Computed values

sapphire (Al$_2$O$_3$), $\mathrm{Co_{i}}$ defect, charge +2, spin 3/2, about Ci symmetry, nucleus: Al with 6 O at 1.83 to 2.03 Å, 3.7 Å from the atom with the most spin, mean of 2 alike by PBEsol on HSE06 geometries -> quadrupole coupling constant C$_Q$(²⁷Al) 2.57 MHz, local spin population from Voronoi analysis 0.003 electrons
polar orthorhombic (Pca21) Hf$_{0.25}$Zr$_{0.75}$O$_2$ with Ti on 3.12% of the cation sites, 0 GPa, Zr$_{24}$Hf$_7$TiO$_{64}$ quasirandom supercell, single configuration by r2SCAN+rVV10 (remark: not checked against measurements) -> ⟨ε$_∞$⟩ 5.05
the reaction AlH3(N(CH3)3)* → AlH2(N(CH3)3)* + H* on Al-terminated Al3Ti(110) precovered with 17.1 Al per nm², 1.4 nm² cell by optB88-vdW//rev-vdW-DF2 (remark: the same calculation in rev-vdW-DF2 missed its lab check on clean surfaces' barriers; the saddle has no imaginary mode on a rigid slab) -> transition-state energy relative to the adsorbed reactant 0.24 eV, TS energy vs. gas-phase reactant -0.62 eV, change in transition-state energy from the clean surface, with both energies relative to the gas 0.65 eV
gas-phase dissociation GaH(NMe2)2 → GaH(NMe2) + NMe2 by CCSD(T)//ωB97X-D3(BJ) (remark: not checked against measurements) -> 0 K bond dissociation energy 3.32 eV
the reaction SiH3CH3* → SiH2CH3* + H* on Si-terminated CoSi2(111) precovered with 3.6 CO per nm², 1.12 nm² cell by rev-vdW-DF2 (remark: this method missed its lab check on clean surfaces' barriers; any barrier to entering the layer is left out) -> TS energy vs. gas-phase reactant 0.23 eV
amorphous In-Ga-Zn oxide (In:Ga:Zn = 4:1:1), In atom (bonded to 5 O; 3.93 Å from the defect) at interstitial H (charge -1; as a hydroxyl; nearest metals In at 2.5 Å, In at 2.5 Å, Zn at 2.5 Å, In at 2.8 Å and In at 3.0 Å) by HSE06 on r2SCAN geometries (remark: such values missed their lab check, which had only other elements; a learned potential made the glass; metals trap two of the electrons, and in HSE06 such forms are almost never as stable as charge +1; includes a lasting rearrangement of the glass) -> ¹¹⁵In NQCC (C_Q) -239 MHz
dissociation of adsorbed SiBr$_3$ into SiBr$_2$* and Br* on Si-terminated Mo$_5$Si$_3$(110) by harmonic transition-state theory on RPBE//rev-vdW-DF2 (remark: further bonds break past the saddle) -> log10 of the rate constant of the forward reaction in s⁻¹ at 200 °C 11.7, log10 of the rate constant of the forward reaction in s⁻¹ at 300 °C 11.9, log10 of the rate constant of the forward reaction in s⁻¹ at 400 °C 12.0, log₁₀(k_−1/s⁻¹), reverse step, per site with θ = 1 for each reacting adsorbate, T = 300 °C -0.5
anatase TiO2 in I41/amd, N on O's site next to N on O's site, charge -1, spin 1/2, about C1 symmetry, nucleus: O with 3 Ti at 1.93 to 1.99 Å, 2.76 Å from the atom with the most spin by PBEsol on HSE06 geometries (remark: this charge is never the stable one) -> ¹⁷O Fermi contact term -6.71 MHz, ¹⁷O dipolar hyperfine coupling T (A∥ = a$_{iso}$ + 2T) -5.81 MHz, oxygen-17 quadrupole coupling constant (QCC) -0.75 MHz, local spin population from Voronoi analysis 0.038 electrons
Zn(C$_2$H$_5$)$_2$* dissociation into Zn(C$_2$H$_5$)* and C$_2$H$_5$* on Zn-precovered Rh(111) (15.9 Zn/nm²), simulation cell of 1.01 nm² in the surface plane by harmonic transition-state theory on RPBE//rev-vdW-DF2 (remark: may be too fast, as any rise to the separated fragments isn't counted; the reactant is unbound in this method, so this means little) -> log10 of the rate constant of the forward reaction in s⁻¹ at 200 °C 8.3, log10 of the rate constant of the forward reaction in s⁻¹ at 300 °C 8.9, log10 of the rate constant of the forward reaction in s⁻¹ at 400 °C 9.4
the gas-phase ligand exchange BHCl2 + SiH4 → BH2Cl + SiH3Cl by transition-state theory with Eckart tunneling on ωB97M-V//ωB97X-D3(BJ) (remark: not checked against measurements) -> log10(k$_∞$/cm³ molecule⁻¹ s⁻¹) at 100 °C -25.2, log10(k$_∞$/cm³ molecule⁻¹ s⁻¹) at 200 °C -22.7, log10(k$_∞$/cm³ molecule⁻¹ s⁻¹) at 300 °C -21.0, log10(k$_∞$/cm³ molecule⁻¹ s⁻¹) at 400 °C -19.7
Ti$_2$N in No. 136, vanadium diffusing interstitially by RPBE on r2SCAN geometries (remark: not checked against measurements) -> migration barrier E$_m$ (∥ [001]) 0.31 eV, migration energy for three-dimensional diffusion 1.28 eV, solution energy at the highest saddle point, relative to bulk V 4.96 eV
a shorted capacitor of polar (Pca21) HfO2 (001) between Mo(110) electrodes, 8 cation planes thick, bcc Mo strained to fit the film, abrupt single-domain model, polarization counted from cubic fluorite, with 1/2 O removed and 1/2 N added for each outermost cation at its top interface, polarized away from the top interface by PBEsol on r2SCAN+rVV10 geometries (remark: not checked against measurements) -> ΔΦ$_{Bn}$ (top interface, vs. stoichiometric interface) 0.15 eV
SiH$_3$SiH$_2$/CoSi(100) (Co/Si termination, acac precoverage 2.6 × 10¹⁴ cm⁻²), 1.56 nm² cell, acac: acetylacetonate by RPBE//rev-vdW-DF2 (remark: the same calculation in rev-vdW-DF2 missed its lab check on clean surfaces; the clean surface's cell may differ in width) -> change in E$_{ads}$ with respect to the pristine surface (positive = less strongly bound) 1.43 eV
monoclinic ZrO$_2$ in No. 14, $\mathrm{Sr_{Zr}}$ defect, total magnetic moment 1 μB for q = +1 and 0 μB for q = 0 by HSE06 (remark: the same atoms are lower as another defect; such barriers missed their lab check, and real ones can be far lower) -> height of the crossing point above the initial-state minimum in the configuration coordinate diagram, electron capture at q = +1 2.00 eV
diamond-cubic Ge in Fd-3m, N on Ge's site next to Si on Ge's site, in its lowest form at each charge by r²SCAN -> defect relaxation volume for q = 0 -22.0 Å³, minimum dE_f/dε over defect orientations for biaxial tensile strain in the (001) plane, charge state 0 115 meV/%, maximum dE_f/dε over defect orientations for biaxial tensile strain in the (001) plane, charge state 0 135 meV/%, strain derivative of the defect formation energy for uniaxial stress along [110] (tensile strain positive), charge state 0, minimum over defect orientations 6 meV/%, strain derivative of the defect formation energy for uniaxial stress along [110] (tensile strain positive), charge state 0, maximum over defect orientations 116 meV/%
ordered ZnSe$_{0.25}$S$_{0.75}$ in No. 215, $\mathrm{Mg_{i}}$ defect, ordered alloy by HSE06 (remark: a lower state may be missing; the guest may have taken a host atom's site; the host's gap may be too narrow; this method missed its lab check) -> (0/2+) defect level above the top of the valence band 2.55 eV, (0/2+) defect level below the bottom of the conduction band 0.48 eV
interstitial H in amorphous In-Ga-Zn oxide (In:Ga:Zn = 1:4:1), 174-atom sample no. 5, Fermi level at the conduction band minimum, against ½H2 by r²SCAN (remark: a learned potential made the glass; the activation energy is too high, to judge by measurements) -> ΔE$_f$(min) + ΔE$_m$(long-range) for charge state +1 0.38 eV
NbSi2 in P6222, free-standing 1.13 nm thick (10-11) film, 29 atomic layers, both faces Si-terminated and cut 0.67 Å above the next Si layer, 300 K, current along [1-210] by RPBE on rescaled r2SCAN geometries (remark: not checked against measurements; partly reconstructed from the ideal cut) -> Sharvin conductance per unit width with E$_F$ shifted by -0.2 eV 2.36 G₀/nm, Sharvin conductance per unit width with E$_F$ shifted by -0.1 eV 2.06 G₀/nm, Sharvin conductance per unit width with E$_F$ shifted by +0.1 eV 2.75 G₀/nm, Sharvin conductance per unit width with E$_F$ shifted by +0.2 eV 2.78 G₀/nm
(101) α-cristobalite SiO$_2$ bearing 4.9 NH$_2$ groups per nm², etch step (*O)2SiF2 + HF(g) + H2O(g) → (*O)SiF3 + *OH + H2O(g) (HF breaking the Si-O back bond, with H2O as the proton's relay; once the site has reacted with 1 HF), periodic slab with a lateral area of 1.63 nm² by RPBE//r2SCAN+rVV10 (remark: r2SCAN+rVV10 missed its lab check on barriers; the surface is metastable, as it has a lower form) -> activation barrier relative to the adsorbed reactants 1.70 eV, energy of the transition state with respect to the infinitely separated reactants 0.98 eV, E$_a$,rev (from adsorbed products) 1.02 eV
non-crystalline In$_2$O$_3$, one He atom by transition-state theory on PBE0-D3(BJ) on r2SCAN+rVV10 geometries (remark: not checked against measurements; a learned potential made the glass; uncertain by an order of magnitude or more; a real film may be far more permeable; in some cells a lower path may be missing) -> common logarithm of the infinite-dilution permeability in mol m⁻¹ s⁻¹ Pa⁻¹ at T = 25 °C (median of 5 supercells) -44.8, common logarithm of the infinite-dilution permeability in mol m⁻¹ s⁻¹ Pa⁻¹ at T = 200 °C (median of 5 supercells) -33.3, common logarithm of the infinite-dilution permeability in mol m⁻¹ s⁻¹ Pa⁻¹ at T = 400 °C (median of 5 supercells) -27.4
amorphous phase of In-Ga-Zn-O with 1:1:4 cation stoichiometry, 17 O atoms (those within 4 Å of the defect) at an O vacancy with one H 2.9 Å away (charge -1; as H on metal; the missing O was bonded to 4 Zn; the metals nearest to the vacant site are Zn at 1.1 Å, Zn at 1.6 Å, Zn at 2.2 Å, Zn at 3.2 Å and Zn at 3.3 Å) by r²SCAN (remark: not checked against measurements; a learned potential made the glass; metals trap two of the electrons, and in HSE06 such forms are almost never as stable as charge +1; includes a lasting rearrangement of the glass; without the cell's charged background, about 0.2 eV higher per unit of positive charge) -> mean initial-state chemical shift in O 1s binding energy with respect to the same sites in the defect-free host -0.03 eV
bare wz-ZnO(10$\bar{1}$0) slab, etch step CF3I(g) → CF3 (on 1 O) + I (on 2 Zn) (CF3I breaking its C-I bond), periodic slab with a lateral area of 1.34 nm² by RPBE//r2SCAN+rVV10 (remark: not checked against measurements) -> activation barrier relative to the adsorbed reactants 1.81 eV, energy of the transition state with respect to the infinitely separated reactants 1.57 eV, reverse barrier height 3.39 eV
amorphous HfO$_2$ with 6.7 F atoms/nm², O atom (bonded to Mo, and to Hf of the surface; one of 2 alike) of intact adsorbed MoO2Cl2, adsorbed at an areal density of 0.84/nm² by r2SCAN ΔSCF on r2SCAN+rVV10 geometries (remark: its lab check passed, but had no case like this; one small patch, and a learned potential made the glass; the surface is metastable, as it has a lower form; at best metastable, as a reacted form is lower; less sure, as electrons probably drifted into a level that the hole pulls down) -> O 1s binding energy (referenced to the vacuum level of the adsorbate-free surface, calibrated to one measured line) 538.16 eV, O 1s binding energy shift relative to the substrate peak 2.53 eV, screening component of the substrate-referenced oxygen 1s binding-energy shift -0.27 eV
Nb4 cluster adsorbed on monolayer WSe$_2$, most stable cluster geometry obtained, surface reaction not included by rev-vdW-DF2 (remark: the same calculation in r2SCAN+rVV10 missed its lab check; the intact adatom is only metastable) -> binding energy per atom relative to isolated adatoms (positive = bound) 2.45 eV, adatom detachment energy (one atom, final state an isolated adatom) 3.48 eV